Calculated properties

r²SCAN run on amorphous oxide of In and Zn in the atomic ratio 5:1, In atom (bonded to 6 O; 3.26 Å from the defect) at interstitial H (charge -1; as a hydroxyl; nearest metals Zn at 2.5 Å, In at 2.6 Å, In at 2.9 Å, In at 2.9 Å and In at 3.0 Å) (remark: not checked against measurements; a learned potential made the glass; it may ionize in a larger cell; metals trap two of the electrons, and in HSE06 such forms are almost never as stable as charge +1; without the cell's charged background, about 0.2 eV higher per unit of positive charge; with the core hole its sign may differ) finished: initial-state ΔBE(In 1s) vs. the In mean in the defect-free film = 0.16 eV, In 1s BE shift (initial state only, same atom, defective minus pristine) = 0.20 eV
r²SCAN on HSE06 geometries run on β-Ga2O3 (C2/m), Be on Ga's site next to Zr on Ga's site, charge +1, spin 1/2, on the Ga site with 4 O at a mean 1.84 Å and the Ga site with 6 O at a mean 2.00 Å, about C1 symmetry, nucleus: Ga with 6 O at 1.92 to 2.11 Å, 2.11 Å from the atom with the most spin (remark: the isotropic part lacks core polarization; in a test radical the isotropic part was over 25% off the all-electron value) finished: A_iso(⁶⁹Ga) = -46.9 MHz, dipolar hyperfine coupling T(⁶⁹Ga) (A∥ = A_iso + 2T) = -1.12 MHz
HSEsol run on 4H-SiC (P63mc), beryllium-phosphorus pair (Be_Si–P_C), lowest-energy configuration for each charge state (remark: not checked against measurements) finished: relaxation volume in charge state 0 = 7.6 Å3, slope of the defect formation energy versus biaxial strain in the (001) plane (tensile positive) for charge state 0 = -162 meV/%, strain sensitivity of the defect formation energy under [100] uniaxial tensile stress, signed minimum over orientations (q = 0) = -118 meV/%, strain derivative of the defect formation energy for uniaxial stress along [100] (tensile strain positive), charge state 0, maximum over defect orientations = -37 meV/%
ωB97M-V//ωB97X-D3(BJ) run on post-reaction complex for the gas-phase ligand metathesis BH(CH3)2 + AlH3 → BH2CH3 + AlH2(CH3), calculated as a singlet (remark: not checked against measurements) finished: enthalpy change from the free reactants at 298 K = -128.4 kJ mol⁻¹
r²SCAN+rVV10 with HSE06 band edges run on stibnite (Sb2S3), interstitial palladium atom (Pd_i) (remark: a lower state may be missing) finished: zero-phonon line for hole capture in charge state -2 = 0.98 eV, relaxation energy for hole capture in charge state -2 = 0.28 eV, mean phonon energy ħω for hole capture at q = -2 = 19 meV, Huang–Rhys factor (lower bound) for hole capture in the -2 charge state = 15.0, classical activation barrier to radiationless hole capture at a centre of charge -2 = 0.44 eV, free-to-bound emission linewidth at 300 K (hole capture in charge state -2) = 0.29 eV
RPBE run on a Si dangling bond (backed by two Si and one O) near the interface of HfO2 on Si(001), 0.4 Å into the Si from interface 1, the upper (001) face of Si against HfO2, total charge 0, reaction: Si-H + H2O → Si-OH + H2 (remark: one path at one site in one model; the reactants have a lower arrangement; the start differs between HSE06 and r2SCAN; not checked against measurements) finished: energy of the final state relative to the initial state = -0.95 eV
r²SCAN-D4//ωB97X-D3(BJ) run on the reactant complex of the gas-phase protolysis Ti(CH3)Cl3 + (CH3)2NNH2 → Ti(CH3N(CH3)NH)(CH3)Cl2 + HCl, singlet (remark: not checked against measurements) finished: enthalpy change from the free reactants at 298 K = -60.1 kJ mol⁻¹
r²SCAN+rVV10//rev-vdW-DF2 run on CH2 adsorbed on Ru(0001) precovered with 1.3 dmpd per nm², 1.59 nm² cell, dmpd: 2,4-dimethylpentadienyl (remark: the same calculation in rev-vdW-DF2 missed its lab check on clean surfaces; the clean surface's cell may differ in width) finished: weakening of adsorption relative to the clean surface (positive if weaker) = 0.06 eV
HSE06 on r²SCAN geometries run on non-crystalline In–Ga–Zn oxide with [In]:[Ga]:[Zn] = 1:1:4, H atom (neighbours Zn at 1.78 Å (which has 4 O), In at 1.92 Å (4 O), Zn at 2.00 Å (3 O); nearest O at 2.51 and 2.66 Å) at an O vacancy holding two H (charge +2; as one H on metal and a hydroxyl; the missing O was bonded to 2 In and 2 Zn; nearest metals In at 1.9 Å, Zn at 2.1 Å, Zn at 2.2 Å, Ga at 3.1 Å and In at 3.2 Å) (remark: such values missed their lab check, which had only other elements; a learned potential made the glass; the sign means little, as η is near 1) finished: NQCC C_Q for ²H = -0.041 MHz, EFG tensor asymmetry = 1
LC-ωPBE-D3(BJ)/SMD//B3LYP-D4 run on reaction of SiH2(GeH3)–GeH3 (model compound for SiGe) with HF and the H3O⁺ ion that cleaves the Si–Ge linkage in water, associative mechanism, 3 additional explicit waters, preformed etchant complex at 1 mol/L (remark: this method missed its lab check; the change with temperature is unreliable; ωB97M-V's barriers for Ge and SiGe are far above those from measured etch rates) finished: log10 k (Eyring, per bond, k in s⁻¹, 80 °C, 1 M preassociated etchant) = -11.2
r²SCAN+rVV10 run on polar orthorhombic (Pca21) ZrO2 with Nd on 6.25% of the cation sites and compensating vacancies on 1.56% of the O sites, (001) film at 0% biaxial strain, one quasi-random Zr30Nd2O63 cell, uniform polarization reversal with the polar and spacer layers swapping roles (remark: 4f levels left out) finished: volume per cation site at the transition state = 34.52 Å3, theoretical E_gap (at the transition state) = 3.96 eV
r²SCAN+rVV10 on rev-vdW-DF2 geometries run on clean Al(111), ordered monolayer of the carboxylic acid C11H5F17O2 (R-COOH → RCOO* + ½ H2, R = 1H,1H,2H,2H-perfluorodecyl) (remark: not checked against measurements; a thicker slab binds a little more weakly; a small difference, which magnifies errors) finished: energy change per molecule added on taking the packing density from 2.42 to 2.90 per nm² (negative if energy is released) = -2.9 eV, energy change per molecule added on taking the packing density from 2.90 to 3.63 per nm² (negative if energy is released) = -3.0 eV
RPBE on r²SCAN geometries run on Ni3Si (Pm-3m), platinum substitutional on nickel (Pt_Ni), element-rich limits at μ_i = μ_i(pure element) or where a vacancy formation energy reaches zero, other compounds neglected (remark: not checked against measurements) finished: solution energy of Pt under Ni-rich conditions, relative to bulk Pt = 0.12 eV, solution energy of Pt under Si-rich conditions, relative to bulk Pt = -0.45 eV
RPBE//rev-vdW-DF2 run on dissociation of adsorbed Al(CH3)F2 into adsorbed AlF2 and CH3 on the Al-terminated Ni2Al3(10-11) surface (remark: this method puts whole depositions too far uphill) finished: energy change of the surface reaction, each species adsorbed on its own = 0.34 eV
r²SCAN+rVV10 run on sulfur adatom on iridium (100) finished: nearest-neighbor Ir distance at the lowest-energy site = 2.39 angstrom, height h at the preferred adsorption site, above the top atom of the clean surface = 1.45 angstrom, Bader charge at the lowest-energy site = -0.33 e, abs(μ_spin) on the adatom (Hirshfeld, lowest site) = 0.00 μ_B
HSE06 ΔSCF on r²SCAN geometries run on amorphous In-Ga-Zn oxide (In:Ga:Zn = 10:1:1), O atom (neighbours In at 2.00 Å (which has 5 O), In at 2.09 Å (5 O), In at 2.12 Å (6 O)), defect-free, quenched sample 7 (remark: not checked against measurements; a learned potential made the glass) finished: O 1s core-level binding energy shift relative to the O average in the defect-free film = -0.22 eV